compound	symmetry	case	theory	specific surface energy [J/m2]
ordered PbSe0.5Te0.5	#31	(100) facet, 9.1 Å film	HSE06	0.2